Computed values

orthorhombic Pt1 Si2 Zr1 in Pmc2₁, orthorhombic was studied in PET-OMAD-S (machine-learned potential), where its bulk modulus B0 equals 146 GPa.
Experiment gives Li (Im-3m) a bulk modulus of 12.13 GPa (cubic, 298 K). Within MACE-MPA-0 (machine-learned potential), Li in Im-3m is found to have a bulk modulus B0 of 17 GPa.